{"formula": "adsorbate-free Mo (110) facet", "case": "C atom (bonded to 2 F, and to 3 Mo of the surface) of intact adsorbed CF2, coverage 0.89 per nm²", "xc": "r²SCAN ΔSCF on r²SCAN+rVV10 geometries", "remark": "not checked against measurements; at best metastable, as a reacted form is lower", "C 1s BE shift from C with 2 bonded F neighbors in CF2 vapor (WF of the adsorbate-free surface added) [eV]": -6.96, "C 1s binding-energy shift excluding final-state relaxation, with the pre-adsorption surface work function added (reference: C bonded to 2 F in gas-phase CF2) [eV]": -0.91, "final-state (FS) term of the C 1s CLS (ref. C bound to 2 F in CF2 gas, adsorbate-free surface WF added) [eV]": -6.05}
{"formula": "pristine β-Si3N4(0001)", "case": "C atom (bonded to 2 H, C and Ga; one of 2 alike) of intact adsorbed GaEt3, coverage 0.67 per nm²", "xc": "r²SCAN ΔSCF on r²SCAN+rVV10 geometries", "remark": "not checked against measurements; the surface is metastable, as it has a lower form; partly dissociated, with a bond stretched by over 18%; at best metastable, as a reacted form is lower", "ΔE_B(C 1s) vs. C bonded to 2 H, C and Ga in the free GaEt3 molecule [eV]": 0.37, "initial-state component of the C 1s BE shift referenced to C with 2 H, C and Ga neighbors in gaseous Ga(C2H5)3 [eV]": 1.55, "final-state (screening) part of the C 1s shift (relative to C bonded to 2 H, C and Ga in gaseous GaEt3) [eV]": -1.18}
{"formula": "adsorbate-free Ru (0001) facet", "case": "C atom (in C2H6N; bonded to 3 H and N; C-N 1.45 Å) of the adsorbed product of the step Ta(NMe2)5 → Ta(NMe2)4* + NMe2*, coverage 0.99 per nm²", "xc": "RPBE ΔSCF on r²SCAN+rVV10 geometries", "remark": "not checked against measurements; the product may have lower forms", "C 1s BE shift (adsorbate-free surface WF added, ref. C bonded to 3 H and N in PDMAT gas) [eV]": -0.06}
{"formula": "fluorinated (001)-oriented m-HfO2 slab with 7.6 bridge-bonded F atoms per nm²", "case": "C atom (in C6H15O3Si; bonded to 2 H, O and C; one of 3 alike) of reacted Si(OEt)4 (split into C6H15O3Si (on Hf and O) and C2H5O (on Hf)), coverage 0.95 per nm²", "xc": "r²SCAN ΔSCF on r²SCAN+rVV10 geometries", "remark": "not checked against measurements; one of several forms of this termination; the surface is metastable, as it has a lower form; other products may be lower", "C 1s core-electron binding-energy shift referenced to the C with 2 H, O and C neighbours in gas-phase tetraethoxysilane [eV]": 0.19, "initial-state part of the C 1s shift (relative to C bonded to 2 H, O and C in gaseous Si(OEt)4) [eV]": 1.18, "final-state (screening) part of the C 1s shift (relative to C bonded to 2 H, O and C in gaseous Si(OEt)4) [eV]": -0.99}
{"formula": "(111)-oriented bixbyite In2O3 with a bare surface", "case": "C atom (in C5H7O2; bonded to 3 H and C; one of 2 alike) of reacted acetylacetone (enol) (split into C5H7O2 (on In) and H (on O)), coverage 0.56 per nm²", "xc": "PBEsol ΔSCF on r²SCAN+rVV10 geometries", "remark": "not checked against measurements; other products may be lower", "ΔBE(C 1s) relative to the C bonded to 3 H and C in gaseous acacH, average of 2 such atoms [eV]": -0.86}
{"formula": "SiO2/4H-SiC (polar faces)", "case": "C atom (bonded to 1 N at 1.54 Å and 3 Si at 1.92 to 2.08 Å; bonded to the added N; 1.3 Å into the 4H-SiC from the interface at the Si face (0001) of 4H-SiC) at a Si dangling bond (backed by three C) with N in place of the Si (charge +1; spin moment 1 μB; 1.2 Å into the 4H-SiC from the interface at the Si face (0001) of 4H-SiC) in a stack", "xc": "HSE06 ΔSCF", "remark": "atoms' shifts narrowly missed their lab check; one small model of the interface; the mean of any spin-split line", "C 1s binding energy minus its average over interior sites of the 4H-SiC without the defect [eV]": 2.42}
{"formula": "(101) face of alpha-cristobalite SiO2 carrying 4.9 hydroxyls per square nanometre as single silanols", "case": "C atom (in C12H15HfS; bonded to 3 H and C; one of 2 alike) of the adsorbed product of the step O-Hf(MeCp)2(OMe)* + H2S → O-Hf(MeCp)2(SH)* + MeOH (earlier: Hf(MeCp)2Me(OMe) binds at O-H and loses Me as CH4), coverage 0.61 per nm²", "xc": "PBEsol ΔSCF on r²SCAN+rVV10 geometries", "remark": "not checked against measurements; the product may have lower forms", "core-level C 1s binding-energy shift (relative to C bonded to 3 H and C in gaseous Hf(MeCp)2Me(OMe)) [eV]": -0.22}
{"formula": "bare Co(0001)", "case": "C atom (bonded to H, 2 C and Ru; C-C 1.50 to 1.54 Å, C-Ru 2.15 Å; one of 2 alike) of intact adsorbed (benzene)(1,3-cyclohexadiene)ruthenium, coverage 1.19 per nm²", "xc": "PBEsol ΔSCF on r²SCAN+rVV10 geometries", "remark": "not checked against measurements; partly dissociated, with a bond stretched by over 18%", "core-level C 1s binding-energy shift (relative to C bonded to H, 2 C and Ru in gaseous Ru(C6H6)(chd), C-C 1.43 to 1.52 Å, C-Ru 2.16 Å, after adding the adsorbate-free surface's work function) [eV]": -0.30}
{"formula": "pristine NiSi(010) in the Pnma setting with b as the smallest lattice parameter", "case": "C atom (bonded to 3 H and N; one of 4 alike) of intact adsorbed W(NtBu)2(NMe2)2, coverage 0.44 per nm²", "xc": "PBEsol ΔSCF on r²SCAN+rVV10 geometries", "remark": "not checked against measurements; the thin slab distorts; the surface is metastable, as it has a lower form; partly dissociated, with a bond stretched by over 18%", "core-level C 1s binding-energy shift (relative to C bonded to 3 H and N in gaseous W(NtBu)2(NMe2)2, after adding the adsorbate-free surface's work function) [eV]": -0.66}
{"formula": "F/AlN(0001) at θ = 0.75 F per surface Al", "case": "C atom (bonded to H and 2 C; one of 3 alike) of intact adsorbed pyridine, coverage 1.00 per nm²", "xc": "HSE06 ΔSCF on r²SCAN+rVV10 geometries", "remark": "not checked against measurements; the slab has an unscreened polarization field; a bond of the surface opens", "core-level C 1s binding-energy shift relative to C bonded to H and 2 C in gaseous pyridine, a mean over 3 such atoms [eV]": -0.03}
{"formula": "clean In0.5Ga0.5As(110)", "case": "C atom (bonded to 3 H and C; one of 2 alike) of intact adsorbed iPrOH, coverage 0.69 per nm²", "xc": "PBEsol ΔSCF on r²SCAN+rVV10 geometries", "remark": "not checked against measurements; the alloy is an ordered stand-in", "carbon 1s binding-energy shift relative to gas-phase (CH3)2CHOH C bonded to 3 H and C, averaged over 2 such atoms [eV]": -0.56}
{"formula": "hydroxyl-terminated α-Al2O3(0001) at a bridging OH coverage of 15.3 nm⁻²", "case": "C atom (in a molecule with no bond to the surface; bonded to 3 H and Si; one of 3 alike) of intact adsorbed SiMe3(OEt), coverage 0.73 per nm²", "xc": "r²SCAN ΔSCF on r²SCAN+rVV10 geometries", "remark": "not checked against measurements", "core-level C 1s binding-energy shift (relative to C bonded to 3 H and Si in gaseous SiMe3(OEt)) [eV]": -0.78, "initial-state part of the C 1s shift (relative to C bonded to 3 H and Si in gaseous SiMe3(OEt)) [eV]": 0.06, "final-state (screening) part of the C 1s shift (relative to C bonded to 3 H and Si in gaseous SiMe3(OEt)) [eV]": -0.84}
{"formula": "clean TiN(100)", "case": "C atom (bonded to 2 H and 2 C) of intact adsorbed Si(nPr)(OMe)3, coverage 0.56 per nm²", "xc": "r²SCAN ΔSCF on r²SCAN+rVV10 geometries", "remark": "not checked against measurements; the hole is probably overscreened in this small cell", "core-level C 1s binding-energy shift (relative to C bonded to 2 H and 2 C in gaseous Si(nPr)(OMe)3, after adding the adsorbate-free surface's work function) [eV]": -1.72, "final-state (screening) part of the C 1s shift (relative to C bonded to 2 H and 2 C in gaseous Si(nPr)(OMe)3, after adding the adsorbate-free surface's work function) [eV]": -2.02}
{"formula": "adsorbate-free Cu (111) facet", "case": "C atom (in C10H14CuO4; bonded to H and 2 C, and to Cu of the surface) of the adsorbed product of the step Cu(acac)2 → Cu(acac)* + acac*, coverage 1.14 per nm²", "xc": "PBEsol ΔSCF on r²SCAN+rVV10 geometries", "remark": "not checked against measurements; the product may have lower forms", "C 1s BE shift from C with 4 bonded H neighbors in CH4 vapor (WF of the adsorbate-free surface added) [eV]": -2.02}
{"formula": "ZrO2(-111) (monoclinic, hydroxylated, bridging OH at 4.5 nm⁻²)", "case": "C atom (in C7H12NZr; bonded to 3 H and N; one of 2 alike) of the adsorbed product of the step O-Zr(C5H5)(NMe2)2* → O-ZrH(C5H5)(NMe2)* + MeN=CH2 (earlier: ZrCp(NMe2)3 binds at O-H and loses NMe2 as HNMe2), coverage 0.75 per nm²", "xc": "r²SCAN ΔSCF on r²SCAN+rVV10 geometries", "remark": "not checked against measurements; the product may have lower forms", "C 1s core-level shift relative to C bonded to 3 H and N in gas-phase ZrCp(NMe2)3 [eV]": -0.74, "initial-state part of the C 1s shift (relative to C bonded to 3 H and N in gaseous ZrCp(NMe2)3) [eV]": 0.37, "final-state C 1s core-level shift contribution relative to the C bonded to 3 H and N in free ZrCp(NMe2)3 molecules [eV]": -1.11}
{"formula": "adsorbate-free Al (111) facet", "case": "C atom (in C4F4; bonded to F and 2 C; C-F 1.34 Å, C-C 1.35 to 1.48 Å) of reacted hexafluorobutadiene (split into 2 × F (on Al) and C4F4 (on Al)), coverage 0.91 per nm²", "xc": "r²SCAN ΔSCF on r²SCAN+rVV10 geometries", "remark": "not checked against measurements; other products may be lower", "core-level C 1s binding-energy shift (relative to C bonded to 2 C and F in gaseous C4F6, after adding the adsorbate-free surface's work function) [eV]": -4.80, "initial-state part of the C 1s shift (relative to C bonded to 2 C and F in gaseous C4F6, after adding the adsorbate-free surface's work function) [eV]": -1.64, "final-state (screening) part of the C 1s shift (relative to C bonded to 2 C and F in gaseous C4F6, after adding the adsorbate-free surface's work function) [eV]": -3.16}
{"formula": "adsorbate-free Pt (111) facet", "case": "C atom (in C11H10Co2O5; bonded to O and Co, and to Pt of the surface; one of 3 alike) of the adsorbed product of the step CCTBA → CO* + C11H10Co2O5* (CCTBA dissociates at its Co-C bond), coverage 0.94 per nm²", "xc": "r²SCAN ΔSCF on r²SCAN+rVV10 geometries", "remark": "not checked against measurements; the program warned about the relaxation's electronic state; the product may have lower forms", "core-level C 1s binding-energy shift (relative to C bonded to O and Co in gaseous CCTBA, a mean over 6 such atoms, after adding the adsorbate-free surface's work function) [eV]": -1.69, "initial-state part of the C 1s shift (relative to C bonded to O and Co in gaseous CCTBA, a mean over 6 such atoms, after adding the adsorbate-free surface's work function) [eV]": 0.95, "final-state (screening) part of the C 1s shift (relative to C bonded to O and Co in gaseous CCTBA, a mean over 6 such atoms, after adding the adsorbate-free surface's work function) [eV]": -2.64}
{"formula": "clean Cu2O(111)", "case": "C atom (bonded to O and 2 C) of intact adsorbed hexafluoroacetylacetone (enol), coverage 0.81 per nm²", "xc": "r²SCAN ΔSCF on r²SCAN+rVV10 geometries", "remark": "not checked against measurements; another termination may be more stable; the surface is metastable, as it has a lower form; includes a rearrangement of the slab; at best metastable, as a reacted form is lower; less sure, as electrons probably drifted into a level that the hole pulls down", "C 1s ΔBE (ref. C in gas-phase hfacH, bonded to O and 2 C, bonds to non-H atoms 1.31, 1.36 and 1.52 Å) [eV]": -2.82, "final-state (screening) part of the C 1s shift (relative to C bonded to O and 2 C in gaseous Hhfac, 1.31, 1.36 and 1.52 Å from its heavy neighbours) [eV]": -2.30}
{"formula": "amorphous InGaZnO4 with 6.9 OH per nm²", "case": "C atom (bonded to 3 H and N; C-N 1.46 Å; one of 2 alike) of intact adsorbed Hf(NEtMe)4, coverage 0.43 per nm²", "xc": "HSE06 ΔSCF on r²SCAN+rVV10 geometries", "remark": "not checked against measurements; one small patch, and a learned potential made the glass; the surface is metastable, as it has a lower form; at best metastable, as a reacted form is lower", "C 1s core-level shift (CLS) vs. C bonded to 3 H and N in gas-phase TEMAH, averaged over 4 such atoms [eV]": -0.92}
{"formula": "bare Ge(100), with buckled dimers (p(2×2))", "case": "C atom (in C6H14N; bonded to 3 H and C; one of 4 alike) of the adsorbed product of the step SiH3(NiPr2) → SiH3* + NiPr2*, coverage 0.78 per nm²", "xc": "PBEsol ΔSCF on r²SCAN+rVV10 geometries", "remark": "not checked against measurements; the product may have lower forms", "ΔBE(C 1s) vs. C bonded to 3 H and C in SiH3(NiPr2)(g) [eV]": -1.16}
{"formula": "4H-carborundum", "case": "As_Si–C_Si pair, 4H polytype, charge +1, on the Si site with 4 C at 1.88 to 1.89 Å, atom: C with 4 C at 1.67 to 1.68 Å, part of the defect", "xc": "PBEsol ΔSCF on r²SCAN geometries", "remark": "such values missed their lab check", "C 1s binding energy minus its site-averaged value in the defect-free lattice [eV]": 3.74}
{"formula": "gaseous diethylamine (HNEt2)", "case": "C atom (bonded to 2 H, N and C; one of 2 alike), isolated molecule", "xc": "all-electron r²SCAN ΔSCF on r²SCAN+rVV10 geometries", "C 1s binding energy shift relative to C bonded to 4 H in gas-phase CH4 [eV]": 0.39}
{"formula": "(2×1)-reconstructed Si(100) surface with one Si–OH and one Si–H per dimer, all Si–OH on the same side of the row", "case": "C atom (in a molecule with no bond to the surface; bonded to H, C and N; one of 2 alike) of intact adsorbed 1,3-dimethylimidazol-2-ylidene, coverage 0.85 per nm²", "xc": "r²SCAN ΔSCF on r²SCAN+rVV10 geometries", "remark": "not checked against measurements; the surface is metastable, as it has a lower form; at best metastable, as a reacted form is lower", "core-level C 1s binding-energy shift (relative to C bonded to H, C and N in gaseous IMe) [eV]": 0.33, "initial-state part of the C 1s shift (relative to C bonded to H, C and N in gaseous IMe) [eV]": 1.40, "final-state (screening) part of the C 1s shift (relative to C bonded to H, C and N in gaseous IMe) [eV]": -1.07}
{"formula": "(3OH + H2O)/GaN(0001) with one adsorbate on each top-layer Ga", "case": "C atom (in C5HF6O2, which has no bond to the surface; bonded to O and 2 C; one of 2 alike) of reacted hexafluoroacetylacetone (enol) (split into C5HF6O2 (with no bond to the surface) and H (on O)), coverage 0.95 per nm²", "xc": "HSE06 ΔSCF on r²SCAN+rVV10 geometries", "remark": "not checked against measurements; the slab has an unscreened polarization field; the surface is metastable, as it has a lower form; other products may be lower; less sure, as electrons probably drifted into a level that the hole pulls down", "core-level C 1s binding-energy shift (relative to C bonded to O and 2 C in gaseous Hhfac, a mean over 2 such atoms) [eV]": -2.17}
{"formula": "adsorbate-free Rh (111) facet", "case": "C atom (bonded to 3 H and C; one of 2 alike) of intact adsorbed Ru(EtCp)2, coverage 1.01 per nm²", "xc": "r²SCAN ΔSCF on r²SCAN+rVV10 geometries", "remark": "not checked against measurements; partly dissociated, with a bond stretched by over 18%", "core-level C 1s binding-energy shift (relative to C bonded to 3 H and C in gaseous Ru(EtCp)2, after adding the adsorbate-free surface's work function) [eV]": -0.25, "initial-state part of the C 1s shift (relative to C bonded to 3 H and C in gaseous Ru(EtCp)2, after adding the adsorbate-free surface's work function) [eV]": 1.52, "final-state (screening) part of the C 1s shift (relative to C bonded to 3 H and C in gaseous Ru(EtCp)2, after adding the adsorbate-free surface's work function) [eV]": -1.77}
{"formula": "bare TiO2 anatase (101) surface", "case": "C atom (bonded to 2 O and C) of intact adsorbed CF3COOH, coverage 0.86 per nm²", "xc": "PBEsol ΔSCF on r²SCAN+rVV10 geometries", "remark": "not checked against measurements; less sure, as electrons probably drifted into a level that the hole pulls down", "ΔBE(C 1s) vs. C bonded to 2 O and C in CF3COOH(g) [eV]": -1.42}